Relaxed structures from a DFT study of interstitial H near the interface of GeO2 on Ge(001)

They can include metastable forms and reference structures, such as a clean host or a free molecule. Learned potentials proposed many of the starting structures, and made any amorphous part.

A periodic cell (Ge124H7O63, charge -1), relaxed in r2SCAN:
194
Lattice="11.3532 0 0 0 11.3532 0 0.4811 -0.3806 28.5721" pbc="T T T"
O 4.989 4.878 0.143
H 4.393 9.227 0.067
O 5.819 0.468 0.702
O 3.161 2.839 0.844
O 8.593 8.229 0.816
H 11.156 5.421 1.026
Ge 7.221 1.342 1.335
Ge 2.045 7.441 1.271
Ge 9.773 9.478 1.331
Ge 1.961 1.654 1.43
Ge 4.286 4.034 1.53
Ge 3.877 9.163 1.483
Ge 10.19 4.36 1.55
Ge 7.46 7.113 1.674
Ge 0.211 8.392 2.658
Ge 3.06 11.178 2.685
Ge 8.62 11.189 2.679
Ge 0.189 2.749 2.772
Ge 5.932 2.788 2.832
Ge 2.944 5.64 2.755
Ge 5.741 8.357 2.87
Ge 8.752 5.6 3.043
Ge 4.493 1.255 4.15
Ge 10.084 1.259 4.107
Ge 1.537 9.88 4.146
Ge 1.559 4.199 4.205
Ge 7.196 9.856 4.186
Ge 7.266 4.167 4.325
Ge 4.404 6.904 4.285
Ge 10.229 7.049 4.277
Ge 3.028 2.719 5.538
Ge 8.713 2.684 5.61
Ge 2.966 8.418 5.583
Ge 8.684 8.453 5.583
Ge 0.126 11.248 5.599
Ge 5.817 5.539 5.721
Ge 0.206 5.58 5.697
Ge 5.852 11.253 5.662
Ge 1.578 1.326 6.977
Ge 10.106 4.131 7.04
Ge 7.276 7.019 7.021
Ge 4.403 9.814 7.023
Ge 7.288 1.303 7.064
Ge 4.401 4.093 7.075
Ge 1.614 7.001 7.082
Ge 10.075 9.841 7.054
Ge 2.978 -0.104 8.404
Ge 0.183 2.723 8.447
Ge 8.671 5.57 8.419
Ge 5.842 8.409 8.45
Ge 8.68 -0.106 8.502
Ge 5.851 2.702 8.473
Ge 3.014 5.555 8.491
Ge 0.148 8.402 8.458
Ge 1.587 9.826 9.845
Ge 4.397 1.28 9.85
Ge 10.127 1.312 9.893
Ge 1.579 4.131 9.899
Ge 7.265 4.166 9.851
Ge 4.453 6.976 9.893
Ge 10.074 6.968 9.866
Ge 7.238 9.823 9.901
Ge 0.192 -0.138 11.29
Ge 5.771 -0.13 11.296
Ge 3.017 2.698 11.297
Ge 8.699 2.776 11.259
Ge 5.852 5.536 11.309
Ge 11.492 5.556 11.287
Ge 3.017 8.426 11.269
Ge 8.659 8.382 11.297
Ge 7.195 1.38 12.588
Ge 1.583 6.999 12.645
Ge 1.635 1.241 12.723
Ge 4.42 4.121 12.732
Ge 10.101 4.149 12.749
Ge 7.235 6.969 12.732
Ge 10.115 9.795 12.69
Ge 4.378 9.818 12.786
Ge 8.604 -0.062 13.902
Ge 11.573 2.667 14.077
Ge 2.962 5.57 14.066
Ge 11.579 8.384 14.133
Ge 5.836 2.696 14.162
Ge 8.681 5.602 14.161
Ge 5.776 8.352 14.166
Ge 2.99 -0.133 14.296
Ge 10.071 1.217 15.353
Ge 7.285 9.853 15.356
Ge 1.632 4.098 15.485
Ge 7.249 4.166 15.546
Ge 4.265 6.964 15.604
Ge 10.184 6.96 15.57
Ge 4.521 1.229 15.699
Ge 1.546 9.763 15.75
Ge 9.15 8.926 16.588
Ge 8.95 2.878 16.71
Ge 10.868 10.753 16.755
Ge 3.326 3.016 16.928
Ge 11.366 5.255 16.884
Ge 5.636 5.428 16.902
Ge 5.999 11.081 16.994
Ge 2.935 8.327 17.25
O 10.091 4.095 17.259
O 4.494 4.219 17.53
H 6.913 0.579 17.869
O 8.468 2.157 18.244
H 0.584 5.581 18.242
O 6.333 6.4 18.212
O 8.373 8.786 18.187
O 10.717 0.154 18.368
O 2.494 2.507 18.398
Ge 4.658 9.593 18.427
O 2.047 7.399 18.551
O 10.636 7.438 19.328
O 3.625 10.738 19.281
O 6.869 3.94 19.59
O 1.002 9.71 19.622
Ge 9.159 8.343 19.684
O 5.453 8.621 19.695
Ge 8.346 2.99 19.769
Ge 6.329 7.109 19.82
Ge 0.912 7.977 19.774
Ge 10.991 10.767 19.925
Ge 2.646 2.963 20.088
O 9.746 3.958 20.125
O 3.958 4.082 20.332
O 5.466 1.078 20.392
O 1.214 3.853 20.522
O 7.947 7.387 20.467
O 9.652 9.796 20.534
Ge 3.958 0.246 20.759
Ge 5.62 4.26 20.803
O 11.424 0.688 20.99
O 2.748 1.488 20.996
O 8.162 1.75 20.981
O 5.708 6.008 21.049
Ge 11.02 3.912 21.32
O 1.23 7.597 21.446
Ge 6.567 1.553 21.693
O 6.039 3.211 22.149
O 10.899 5.44 22.119
O 3.782 10.525 22.088
O 10.713 2.764 22.586
Ge 11.175 1.084 22.675
O 5.783 8.565 22.661
O 6.535 0.268 22.798
Ge 0.441 6.762 22.786
O 9.947 0.061 23.308
Ge 4.632 9.734 23.393
O 3.349 2.806 23.565
O 10.469 7.595 23.623
O 1.224 0.951 23.717
O 7.737 6.467 23.722
Ge 6.151 7.249 23.776
O 4.696 6.22 23.927
O 1.744 6.354 23.879
H 3.907 3.472 23.984
O 3.306 8.745 24.055
H 6.799 1.992 24.527
Ge 3.236 7.073 24.509
Ge 2.069 2.207 24.589
Ge 9.259 6.779 24.63
Ge 6.536 0.489 24.691
O 5.034 10.829 24.693
O 0.985 3.549 24.887
O 7.884 10.669 24.939
Ge 9.531 -0.148 25.018
O 10.063 5.301 25.147
O 6.03 8.227 25.23
O 10.483 9.846 25.586
H 9.802 1.11 25.817
O 2.79 1.515 26.023
Ge 11.265 4.346 25.994
O 8.757 7.695 26.05
O 3.107 6.82 26.251
O 6.359 0.843 26.517
O 1.735 10.165 26.535
Ge 7.108 8.066 26.566
O 10.409 3.056 26.834
O 11.786 7.747 26.937
Ge 11.526 9.473 26.901
Ge 2.669 0.162 27.106
O 0.925 5.134 27.197
O 6.445 6.617 27.298
Ge 1.766 6.681 27.387
O 6.862 9.451 27.591
Ge 5.92 10.972 27.607
O 8.101 4.318 27.693
O 4.156 10.825 27.701
Ge 9.362 3.218 28.241
O 10.822 9.934 28.449
O 1.734 0.723 28.493
Ge 6.958 5.421 28.457
O 8.654 1.629 28.563

A periodic cell (Ge124H7O63, charge +1), relaxed in r2SCAN:
194
Lattice="11.3532 0 0 0 11.3532 0 0.4811 -0.3806 28.5721" pbc="T T T"
O 4.611 5.103 0.043
O 7.259 4.43 0.174
O 5.802 0.484 0.653
O 8.654 8.458 0.671
O 3.136 2.836 0.777
H 11.222 5.334 0.917
Ge 1.994 7.403 1.275
Ge 9.887 9.619 1.297
Ge 7.219 1.315 1.367
Ge 1.946 1.64 1.355
Ge 7.474 7.347 1.385
Ge 3.801 9.162 1.419
Ge 4.197 4.078 1.47
Ge 10.268 4.334 1.553
Ge 0.2 8.418 2.65
Ge 3.028 11.187 2.637
Ge 5.897 2.839 2.735
Ge 8.638 11.206 2.697
Ge 0.213 2.714 2.772
Ge 2.903 5.639 2.772
Ge 8.688 5.662 2.806
Ge 5.703 8.39 2.754
Ge 4.471 1.292 4.081
Ge 10.079 1.284 4.118
Ge 7.186 9.841 4.142
Ge 1.533 9.9 4.127
Ge 1.54 4.189 4.211
Ge 7.252 4.233 4.199
Ge 4.414 6.924 4.226
Ge 10.139 7.071 4.178
Ge 3.024 2.724 5.526
Ge 8.69 2.753 5.547
Ge 2.977 8.443 5.543
Ge 0.135 5.599 5.626
Ge 8.658 8.457 5.56
Ge 0.122 11.259 5.591
Ge 5.832 11.276 5.594
Ge 5.823 5.56 5.665
Ge 1.573 1.339 6.967
Ge 7.273 1.335 6.998
Ge 4.405 4.114 7.035
Ge 10.08 4.159 7.018
Ge 1.584 7.016 7.01
Ge 7.263 7.027 7.002
Ge 4.402 9.842 6.992
Ge 10.062 9.85 7.027
Ge 2.978 -0.087 8.393
Ge 0.172 2.746 8.419
Ge 5.845 2.719 8.441
Ge 2.992 5.575 8.436
Ge 8.659 5.591 8.413
Ge 0.144 8.414 8.427
Ge 5.835 8.431 8.422
Ge 8.666 -0.077 8.453
Ge 4.393 1.308 9.838
Ge 7.257 4.177 9.836
Ge 1.584 9.835 9.824
Ge 10.118 1.329 9.861
Ge 1.574 4.153 9.872
Ge 4.433 6.995 9.853
Ge 10.075 6.987 9.854
Ge 7.237 9.846 9.873
Ge 8.702 2.792 11.241
Ge 5.774 -0.109 11.275
Ge 11.54 -0.12 11.262
Ge 3.011 2.729 11.291
Ge 5.832 5.556 11.28
Ge 11.494 5.572 11.276
Ge 3.012 8.434 11.255
Ge 8.662 8.409 11.284
Ge 7.204 1.394 12.571
Ge 1.59 7.004 12.647
Ge 1.618 1.264 12.708
Ge 4.417 4.157 12.738
Ge 10.104 4.163 12.741
Ge 7.23 6.978 12.708
Ge 10.126 9.817 12.683
Ge 4.382 9.833 12.762
Ge 8.619 -0.034 13.896
Ge 5.856 2.723 14.141
Ge 11.567 2.686 14.092
Ge 2.963 5.596 14.108
Ge 5.784 8.369 14.147
Ge 11.585 8.39 14.129
Ge 8.674 5.608 14.151
Ge 2.988 -0.115 14.263
Ge 7.314 9.857 15.329
Ge 10.057 1.247 15.381
Ge 1.627 4.104 15.524
Ge 4.528 1.253 15.645
Ge 7.262 4.169 15.568
Ge 4.281 7.021 15.631
Ge 10.177 6.963 15.562
Ge 1.561 9.783 15.734
Ge 9.169 8.941 16.588
Ge 10.889 10.769 16.737
Ge 8.942 2.882 16.802
Ge 3.356 3.007 16.936
Ge 11.344 5.264 16.902
Ge 5.642 5.451 16.899
Ge 6.023 11.12 16.924
O 10.099 4.086 17.348
Ge 2.972 8.413 17.293
O 4.501 4.238 17.543
H 6.917 0.632 17.81
H 0.575 5.655 18.239
O 6.401 6.387 18.219
O 8.415 8.814 18.204
O 10.798 0.174 18.36
O 8.439 2.16 18.355
O 2.653 2.353 18.434
Ge 4.731 9.699 18.445
O 2.113 7.443 18.586
O 10.71 7.513 19.371
O 3.98 11.023 19.364
O 6.726 3.873 19.644
Ge 9.218 8.401 19.697
O 5.524 8.698 19.697
O 1.128 9.769 19.686
Ge 6.392 7.179 19.78
Ge 0.993 8.03 19.808
Ge 8.251 3.012 19.856
Ge 11.084 10.805 19.916
Ge 2.668 2.916 20.082
O 9.642 3.989 20.203
O 3.823 4.207 20.326
O 1.127 3.655 20.385
O 7.993 7.448 20.48
O 9.729 9.86 20.537
Ge 5.485 4.399 20.777
Ge 4.035 0.166 21.016
O 11.519 0.741 20.979
O 5.681 6.121 21.006
O 3.04 1.597 21.188
O 8.061 1.928 21.224
Ge 11.01 3.895 21.28
O 5.677 0.55 21.5
O 1.323 7.641 21.486
O 10.968 5.479 21.959
O 3.565 10.189 22.05
Ge 6.592 1.876 22.159
O 5.738 3.416 22.225
O 10.805 2.801 22.625
Ge 11.283 1.12 22.666
Ge 0.462 6.759 22.739
O 5.848 8.468 22.968
O 10.077 0.054 23.297
Ge 4.451 9.479 23.367
O 10.462 7.632 23.512
O 1.387 0.982 23.629
H 3.763 3.282 23.591
O 6.966 1.548 23.825
O 7.754 6.401 23.763
O 2.884 3.527 23.909
O 1.677 6.237 23.889
O 4.693 6.07 23.958
Ge 6.15 7.08 24.002
O 3.286 8.537 24.257
O 5.049 10.761 24.407
Ge 9.324 6.761 24.538
Ge 3.188 6.812 24.57
Ge 6.603 0.112 24.737
Ge 1.984 2.253 24.682
O 7.957 10.353 24.683
O 10.242 5.301 24.839
Ge 9.562 -0.263 24.942
O 0.54 2.94 25.375
O 10.495 9.775 25.593
O 6.06 7.596 25.705
H 9.522 0.972 25.818
O 3.026 1.463 25.853
Ge 11.047 4.308 26.025
O 8.899 7.521 26.091
H 6.571 4.762 26.279
O 3.091 6.513 26.296
O 6.52 0.69 26.395
O 1.776 10.235 26.359
O 9.658 3.527 26.775
Ge 7.359 7.937 26.799
O 0.54 7.754 26.86
Ge 11.638 9.477 26.857
Ge 2.752 0.173 26.992
O 0.762 5.08 27.176
Ge 1.719 6.564 27.417
O 4.253 10.759 27.479
O 7.033 9.461 27.551
Ge 5.989 10.913 27.607
Ge 6.595 4.923 27.778
O 7.164 6.662 28.156
O 1.811 0.738 28.358
Ge 9.266 3.156 28.433
O 11.022 10.008 28.413
O 8.7 1.49 28.565
H 4.78 8.842 28.56

A periodic cell (Ge124H7O63, charge -1), relaxed in r2SCAN:
194
Lattice="11.3532 0 0 0 11.3532 0 0.4811 -0.3806 28.5721" pbc="T T T"
O 10.739 10.441 0.024
H 4.073 9.408 0.097
O 4.908 5.005 0.235
O 5.794 0.429 0.574
O 8.851 8.449 0.765
O 3.163 2.838 0.872
H 11.143 5.333 0.963
Ge 7.472 7.283 0.958
Ge 7.172 1.31 1.311
Ge 2.004 7.469 1.363
Ge 9.95 9.649 1.415
Ge 1.956 1.659 1.451
Ge 4.256 4.056 1.576
Ge 10.138 4.368 1.59
Ge 3.839 9.188 1.575
Ge 5.84 8.291 2.688
Ge 8.616 11.241 2.711
Ge 0.164 2.766 2.776
Ge 5.911 2.789 2.824
Ge 2.932 5.665 2.802
Ge 8.55 5.771 2.762
Ge 0.211 8.431 2.774
Ge 3.013 11.197 2.75
Ge 10.059 1.315 4.138
Ge 7.143 9.842 4.131
Ge 4.466 1.284 4.169
Ge 1.528 4.219 4.214
Ge 7.287 4.252 4.224
Ge 4.441 6.995 4.233
Ge 10.094 7.025 4.192
Ge 1.529 9.909 4.233
Ge 11.438 -0.071 5.632
Ge 3.005 2.755 5.552
Ge 8.684 2.769 5.59
Ge 2.987 8.447 5.603
Ge 8.645 8.476 5.551
Ge 5.851 11.271 5.643
Ge 0.13 5.618 5.651
Ge 5.806 5.568 5.663
Ge 1.556 1.36 6.991
Ge 7.267 1.353 7.038
Ge 10.083 4.174 7.047
Ge 1.572 7.029 7.047
Ge 7.25 7.043 7.002
Ge 4.406 9.854 7.036
Ge 4.392 4.145 7.057
Ge 10.029 9.856 7.051
Ge 2.969 -0.067 8.413
Ge 8.649 5.615 8.423
Ge 11.479 8.433 8.448
Ge 8.65 -0.067 8.489
Ge 5.83 2.745 8.462
Ge 0.163 2.763 8.454
Ge 2.981 5.592 8.469
Ge 5.833 8.436 8.452
Ge 7.244 4.204 9.849
Ge 1.57 9.857 9.839
Ge 4.381 1.331 9.859
Ge 10.104 1.343 9.888
Ge 1.565 4.168 9.903
Ge 4.423 7.012 9.882
Ge 10.058 7.007 9.874
Ge 7.225 9.856 9.905
Ge 5.76 -0.09 11.295
Ge 11.531 -0.103 11.284
Ge 3.001 2.744 11.319
Ge 8.684 2.815 11.258
Ge 5.825 5.576 11.305
Ge 11.478 5.591 11.293
Ge 8.648 8.421 11.314
Ge 2.999 8.46 11.271
Ge 7.186 1.42 12.592
Ge 1.607 1.278 12.733
Ge 1.571 7.03 12.655
Ge 7.218 6.992 12.74
Ge 10.115 9.836 12.699
Ge 4.406 4.178 12.756
Ge 10.087 4.184 12.757
Ge 4.367 9.858 12.781
Ge 8.614 -0.007 13.905
Ge 11.552 2.707 14.102
Ge 2.949 5.626 14.11
Ge 11.565 8.405 14.146
Ge 5.834 2.746 14.168
Ge 8.662 5.62 14.181
Ge 5.769 8.393 14.164
Ge 2.974 -0.098 14.291
Ge 7.305 9.884 15.329
Ge 10.051 1.268 15.399
Ge 1.609 4.138 15.517
Ge 7.25 4.179 15.597
Ge 4.263 7.042 15.643
Ge 10.161 6.985 15.589
Ge 4.499 1.285 15.675
Ge 1.546 9.786 15.747
Ge 9.156 8.974 16.597
Ge 10.889 10.787 16.749
Ge 8.931 2.888 16.828
Ge 6.01 -0.208 16.915
Ge 3.318 3.059 16.95
Ge 11.332 5.28 16.919
Ge 5.633 5.481 16.907
Ge 2.938 8.408 17.313
O 10.075 4.113 17.361
O 4.488 4.269 17.549
H 6.889 0.637 17.835
O 6.385 6.449 18.209
O 8.397 8.874 18.214
H 0.569 5.641 18.262
O 10.84 0.176 18.38
O 8.477 2.144 18.383
O 2.504 2.51 18.433
Ge 4.694 9.737 18.41
O 2.096 7.419 18.612
O 3.972 -0.246 19.281
O 10.669 7.519 19.356
O 6.791 3.916 19.603
Ge 9.201 8.442 19.701
O 5.506 8.761 19.666
O 1.136 9.726 19.707
Ge 6.366 7.242 19.773
Ge 0.958 7.991 19.829
Ge 8.276 3 19.886
Ge 11.124 10.804 19.935
Ge 2.644 2.988 20.107
O 9.688 3.955 20.236
O 3.892 4.189 20.302
O 7.965 7.504 20.482
O 9.745 9.885 20.545
O 1.175 3.788 20.579
Ge 5.548 4.423 20.748
Ge 4 0.234 20.947
O 11.609 0.737 20.976
O 5.667 6.151 20.965
O 2.935 1.598 21.116
O 8.052 1.912 21.237
O 5.629 0.698 21.38
Ge 10.99 3.861 21.395
O 1.222 7.565 21.505
O 3.496 10.23 21.914
Ge 6.574 1.926 22.184
O 5.913 3.551 22.221
O 10.879 5.394 22.181
O 10.727 2.672 22.646
O 5.66 8.405 22.604
Ge 11.427 1.069 22.686
Ge 0.418 6.724 22.831
Ge 4.407 9.496 23.206
O 10.435 -0.194 23.319
O 1.528 1.091 23.646
O 3.436 3.113 23.619
O 7.705 6.425 23.7
O 10.454 7.563 23.679
O 6.915 1.553 23.839
Ge 6.125 7.202 23.822
O 1.718 6.258 23.908
H 3.918 3.858 23.999
O 4.675 6.166 24.015
O 5.048 10.828 24.138
O 3.224 8.642 24.168
O 8.03 10.372 24.347
Ge 6.622 0.011 24.627
Ge 2.214 2.376 24.615
Ge 9.226 6.702 24.636
Ge 3.181 6.948 24.608
Ge 9.576 -0.269 24.851
O 0.989 3.561 24.964
O 9.997 5.189 25.077
O 6.138 8.3 25.198
H 9.457 1.089 25.512
O 10.254 9.867 25.89
O 3.001 1.654 26.003
Ge 11.201 4.33 26.025
O 8.726 7.519 26.11
O 6.622 0.39 26.333
O 3.087 6.661 26.33
O 1.599 10.499 26.274
H 5.998 3.576 26.36
Ge 7.047 7.758 26.607
O 10.342 3.018 26.815
O 6.268 6.198 26.768
O 0.599 7.908 26.828
Ge 2.723 0.255 27.012
Ge 11.598 9.61 26.951
O 0.747 5.233 27.227
O 4.209 10.729 27.32
Ge 6.444 4.574 27.407
Ge 1.716 6.705 27.475
Ge 5.947 10.718 27.576
O 6.758 9.136 27.668
O 8.107 4.354 27.924
Ge 9.358 3.155 28.284
O 1.862 0.734 28.449
O 8.545 1.594 28.489

A periodic cell (Ge124H7O63, charge -1), relaxed in r2SCAN:
194
Lattice="11.3532 0 0 0 11.3532 0 0.4811 -0.3806 28.5721" pbc="T T T"
Ge 5.149 6.579 0.048
O 10.619 10.317 0.005
O 5.104 4.726 0.084
H 4.194 9.488 0.144
O 5.766 0.522 0.555
O 8.645 8.319 0.733
O 3.141 2.821 0.833
H 11.137 5.373 0.99
Ge 7.177 1.31 1.333
Ge 7.38 7.139 1.33
Ge 2.046 7.479 1.317
Ge 9.81 9.5 1.369
Ge 1.952 1.651 1.463
Ge 4.287 4.007 1.495
Ge 10.16 4.353 1.577
Ge 3.875 9.208 1.595
Ge 2.969 5.654 2.736
Ge 0.179 8.388 2.716
Ge 8.595 11.188 2.695
Ge 0.176 2.77 2.788
Ge 5.893 2.774 2.837
Ge 3.019 11.211 2.767
Ge 8.634 5.675 2.897
Ge 5.825 8.369 2.855
Ge 10.053 1.292 4.114
Ge 4.455 1.286 4.202
Ge 1.56 4.232 4.201
Ge 10.133 7.035 4.248
Ge 1.49 9.899 4.192
Ge 7.165 9.89 4.227
Ge 7.252 4.212 4.273
Ge 4.406 6.97 4.26
Ge 8.682 2.735 5.599
Ge 3.008 2.768 5.569
Ge 2.948 8.443 5.596
Ge 8.658 8.476 5.595
Ge 11.432 11.276 5.625
Ge 5.837 -0.055 5.698
Ge 0.165 5.607 5.671
Ge 5.795 5.568 5.694
Ge 1.552 1.358 6.988
Ge 10.088 4.16 7.04
Ge 7.248 7.04 7.023
Ge 4.386 9.843 7.037
Ge 7.267 1.361 7.081
Ge 4.386 4.145 7.087
Ge 1.574 7.029 7.077
Ge 10.041 9.866 7.076
Ge 2.962 -0.068 8.416
Ge 8.656 5.605 8.425
Ge 8.653 -0.067 8.513
Ge 0.162 2.755 8.458
Ge 5.832 2.755 8.491
Ge 2.987 5.598 8.495
Ge 5.823 8.436 8.461
Ge 11.481 8.436 8.471
Ge 4.378 1.327 9.866
Ge 10.109 1.345 9.904
Ge 1.561 4.167 9.909
Ge 7.252 4.209 9.868
Ge 4.427 7.013 9.904
Ge 10.057 7.004 9.881
Ge 1.573 9.86 9.855
Ge 7.22 9.856 9.914
Ge 5.759 -0.088 11.305
Ge 11.533 -0.101 11.298
Ge 2.998 2.743 11.322
Ge 8.691 2.817 11.272
Ge 5.835 5.582 11.322
Ge 11.479 5.592 11.302
Ge 8.644 8.419 11.317
Ge 3.004 8.464 11.285
Ge 7.191 1.42 12.599
Ge 1.61 1.28 12.742
Ge 1.573 7.032 12.663
Ge 10.112 9.832 12.702
Ge 4.406 4.176 12.755
Ge 10.092 4.188 12.77
Ge 7.225 6.998 12.755
Ge 4.372 9.858 12.792
Ge 8.615 -0.011 13.913
Ge 11.557 2.71 14.111
Ge 2.953 5.624 14.11
Ge 5.835 2.748 14.165
Ge 8.672 5.631 14.191
Ge 5.777 8.397 14.175
Ge 11.563 8.407 14.15
Ge 2.977 -0.1 14.294
Ge 7.309 9.888 15.347
Ge 10.056 1.266 15.401
Ge 1.614 4.141 15.523
Ge 7.246 4.192 15.588
Ge 4.27 7.04 15.639
Ge 10.169 6.992 15.608
Ge 4.507 1.281 15.667
Ge 1.542 9.788 15.747
Ge 9.166 8.985 16.613
Ge 8.922 2.893 16.802
Ge 10.898 10.798 16.765
Ge 6 -0.212 16.927
Ge 3.331 3.05 16.933
Ge 11.335 5.276 16.928
Ge 5.638 5.487 16.915
O 10.066 4.113 17.338
Ge 2.924 8.385 17.293
O 4.507 4.252 17.533
H 6.865 0.631 17.862
O 6.372 6.447 18.235
O 8.407 8.887 18.23
H 0.556 5.59 18.288
O 10.867 0.184 18.401
O 8.458 2.17 18.363
O 2.545 2.481 18.424
Ge 4.659 9.728 18.398
O 2.086 7.35 18.556
O 3.909 -0.256 19.255
O 10.649 7.47 19.357
O 6.765 3.933 19.608
O 1.149 9.648 19.605
Ge 9.213 8.44 19.711
O 5.473 8.759 19.657
Ge 6.357 7.257 19.793
Ge 0.957 7.921 19.787
Ge 8.273 3.046 19.854
Ge 11.19 10.765 19.927
Ge 2.667 3.023 20.077
O 9.675 4.01 20.217
O 3.846 4.303 20.244
O 1.154 3.753 20.511
O 7.955 7.536 20.497
O 9.802 9.867 20.554
Ge 5.504 4.438 20.735
Ge 4.017 0.238 20.913
O 0.455 0.618 20.991
O 5.703 6.153 21.007
O 3.104 1.707 21.137
O 8.063 1.946 21.195
O 5.69 0.601 21.303
Ge 10.989 3.846 21.361
O 1.244 7.507 21.46
O 3.477 10.27 21.906
Ge 6.571 1.881 22.096
O 5.75 3.439 22.157
O 10.918 5.34 22.218
O 10.701 2.588 22.526
O 5.678 8.458 22.501
Ge 11.513 1.046 22.664
Ge 0.454 6.697 22.818
Ge 4.423 9.516 23.169
O 10.505 -0.191 23.324
O 1.63 1.147 23.591
O 7.743 6.46 23.631
O 10.487 7.549 23.642
H 4.22 3.238 23.739
Ge 6.165 7.242 23.7
O 6.891 1.586 23.768
O 3.315 3.534 23.89
O 4.75 6.197 23.943
O 1.748 6.256 23.904
O 3.255 8.624 24.11
O 5.055 10.861 24.098
O 8.044 10.443 24.35
Ge 6.621 0.068 24.6
Ge 2.196 2.441 24.642
Ge 9.242 6.719 24.606
Ge 3.246 6.921 24.553
Ge 9.608 -0.22 24.836
O 0.824 3.477 24.871
O 9.987 5.222 25.123
O 6.151 8.377 25.053
H 9.512 1.144 25.488
O 10.253 9.895 25.866
O 2.944 1.669 26.024
Ge 11.2 4.331 26.023
O 8.729 7.621 26.019
O 6.574 0.526 26.285
O 3.153 6.708 26.293
O 1.588 10.475 26.302
Ge 7.062 7.947 26.477
O 0.594 7.875 26.786
O 10.443 3.004 26.882
Ge 11.573 9.574 26.933
Ge 2.691 0.261 27.026
O 6.337 6.454 26.984
O 0.856 5.2 27.166
O 4.201 10.766 27.31
Ge 1.763 6.708 27.412
Ge 5.94 10.849 27.54
O 6.821 9.311 27.555
O 8.163 4.28 27.744
H 7.241 4.077 27.997
Ge 9.373 3.14 28.283
O 1.831 0.675 28.487
O 8.63 1.552 28.554
